DFT results

Within TASK on r²SCAN geometries, F-43m SiGe containing 3.7×10²⁰ cm⁻³ of Sb_Si defects (1.56% of Si sites) (ordered alloy, neutral dopants in a periodic supercell, undoped r2SCAN lattice parameters, without SOC) (remark: not checked against measurements) is found to have a M_rms·V_cell for dopant scattering of electrons (q = 0.57 Å⁻¹, states 0.04 eV from Ec) of 12 eV Å³. Within LAK on r²SCAN geometries, Sn-substituted 4H-SiC (P63mc, dopant concentration 3.8×10²⁰ cm⁻³, 0.781% of C positions) (neutral dopants periodically arranged on hexagonal sites (4 Si neighbors, symmetry 3m), undoped lattice constants from r2SCAN, SOC omitted) (remark: not checked against measurements; another form is close in energy, and other methods may prefer it) is found to have a M_rms·V_cell for dopant scattering of electrons (q = 1.18 Å⁻¹, states 0.00 eV from Ec) of 140 eV Å³. In2O3 (Ia-3) doped with silicon to 9.5×10²⁰ cm⁻³ (3.12% of the indium sites) (neutral dopants periodically arranged on sites of symmetry -3 with 6-fold oxygen coordination, undoped lattice constants from r2SCAN, SOC omitted) was studied in HSE06 on r²SCAN geometries (remark: not checked against measurements; another form is close in energy, and other methods may prefer it), where its M_rms·V_cell for dopant scattering of electrons (q = 0.62 Å⁻¹, states 1.21 eV from Ec) equals 14 eV Å³. Ge-doped 4H-SiC (P6₃mc, 3.0×10²¹ cm⁻³, 6.25% of Si sites substituted) (neutral dopants periodically arranged on hexagonal sites (4 C neighbors, symmetry 3m), undoped lattice constants from r2SCAN, SOC omitted) was studied in r2SCAN (remark: not checked against measurements; another form is close in energy, and other methods may prefer it), where its M_rms·V_cell for dopant scattering of electrons (q = 1.18 Å⁻¹, states 0.00 eV from Ec) equals 10 eV Å³. R3m-phase InGaZnO4 doped on the Ga site at Al/(Al + Ga) = 11.1 at.% (1.4×10²¹ Al atoms/cm³) (non-SOC calculation, crystal with distinct Ga and Zn layers, ordered array of charge-neutral dopants, undoped lattice constants from r2SCAN) was studied in HSE06 on r²SCAN geometries (remark: not checked against measurements), where its M_rms·V_cell for dopant scattering of electrons (q = 0.73 Å⁻¹, states 1.51 eV from Ec) equals 33 eV Å³. O-site-doped ZnO (P63mc, [H]/([H]+[O]) = 6.25%, N_H = 2.6×10²¹ cm⁻³) (periodic dopant array, charge state q = 0, cell fixed to the undoped r2SCAN lattice, local symmetry 3m, no SOC) was studied in LAK on r²SCAN geometries (remark: not checked against measurements; another form is close in energy, and other methods may prefer it), where its M_rms·V_cell for dopant scattering of electrons (q = 0.60 Å⁻¹, states 1.05 eV from Ec) equals 160 eV Å³. Within LAK on r²SCAN geometries, SnO2 (P42/mnm) with Sb on 6.25% of the Sn sites (1.7×10²¹ cm⁻³) (periodic array of neutral dopants, at the undoped r2SCAN lattice, no spin-orbit coupling) (remark: not checked against measurements) is found to have a M_rms·V_cell for dopant scattering of electrons (q = 0.82 Å⁻¹, states 1.90 eV from Ec) of 98 eV Å³. Within LAK on r²SCAN geometries, F-43m SiGe containing 3.7×10²⁰ cm⁻³ of C_Ge defects (1.56% of Ge sites) (ordered alloy, neutral dopants in a periodic supercell, undoped r2SCAN lattice parameters, without SOC) (remark: not checked against measurements) is found to have a M_rms·V_cell for dopant scattering of electrons (q = 0.57 Å⁻¹, states 0.04 eV from Ec) of 56 eV Å³. tin-doped P6₃mc GaN with 2.08% substitution on the gallium sublattice (9.2×10²⁰ dopant atoms/cm³) (periodically repeated neutral dopants, lattice constants fixed at the undoped r2SCAN values, no SOC) was studied in r2SCAN (remark: not checked against measurements), where its M_rms·V_cell for dopant scattering of electrons (q = 0.61 Å⁻¹, states 1.21 eV from Ec) equals 150 eV Å³. molybdenum-doped P6₃mc ZnO with 2.08% substitution on the zinc sublattice (8.8×10²⁰ dopant atoms/cm³) (periodically repeated neutral dopants, lattice constants fixed at the undoped r2SCAN values, no SOC) was studied in LAK on r²SCAN geometries (remark: not checked against measurements), where its M_rms·V_cell for dopant scattering of electrons (q = 0.60 Å⁻¹, states 1.05 eV from Ec) equals 20 eV Å³. crystalline InP (F-43m) containing 6.25 Sn_In impurities per hundred In sites (1.2×10²¹ cm⁻³) (periodic dopant array, charge state q = 0, cell fixed to the undoped r2SCAN+rVV10 lattice, no SOC) was studied in LAK on r²SCAN geometries (remark: not checked against measurements; its carriers are neither clearly free nor bound), where its M_rms·V_cell for dopant scattering of electrons (q = 1.07 Å⁻¹, states 0.81 eV from Ec) equals 96 eV Å³. a 3C-SiC crystal (F-43m) with 1.8×10²¹ tin atoms per cubic centimeter incorporated on 3.7% of its carbon sites (periodically repeated neutral dopants, lattice constants fixed at the undoped r2SCAN values, no SOC) was studied in TASK on r²SCAN geometries (remark: not checked against measurements), where its M_rms·V_cell for dopant scattering of electrons (q = 0.96 Å⁻¹, states 0.89 eV from Ec) equals 120 eV Å³. Within TASK on r²SCAN geometries, 4H-SiC (P63mc) with P on 6.25% of the Si sites (3.0×10²¹ cm⁻³) (periodic array of neutral dopants, site beside 4 C (quasi-cubic), at the undoped r2SCAN lattice, site symmetry 3m, no spin-orbit coupling) (remark: not checked against measurements; another form is close in energy, and other methods may prefer it) is found to have a M_rms·V_cell for dopant scattering of electrons (q = 1.18 Å⁻¹, states 0.00 eV from Ec) of 21 eV Å³. Within HSE06 on r²SCAN geometries, InGaZnO4 (R3m) with H on 2.78% of the O sites (1.4×10²¹ cm⁻³) (crystal with Ga and Zn in separate layers, periodic array of neutral dopants, site beside 1 Ga and 3 Zn, at the undoped r2SCAN lattice, site symmetry m, no spin-orbit coupling) (remark: not checked against measurements) is found to have a M_rms·V_cell for dopant scattering of electrons (q = 0.73 Å⁻¹, states 1.51 eV from Ec) of 120 eV Å³. Within LAK on r²SCAN geometries, R3m-phase InGaZnO4 doped on the In site at Sn/(Sn + In) = 11.1 at.% (1.4×10²¹ Sn atoms/cm³) (non-SOC calculation, crystal with distinct Ga and Zn layers, ordered array of charge-neutral dopants, undoped lattice constants from r2SCAN) (remark: not checked against measurements) is found to have a M_rms·V_cell for dopant scattering of electrons (q = 0.73 Å⁻¹, states 1.51 eV from Ec) of 26 eV Å³. Within HSE06 on r²SCAN geometries, Si (Fd-3m) doped with 1.56 at.% substitutional As (7.7×10²⁰ cm⁻³) (periodically repeated neutral dopants, lattice constants fixed at the undoped r2SCAN values, no SOC) (remark: not checked against measurements) is found to have a M_rms·V_cell for dopant scattering of electrons (q = 0.58 Å⁻¹, states 0.04 eV from Ec) of 27 eV Å³.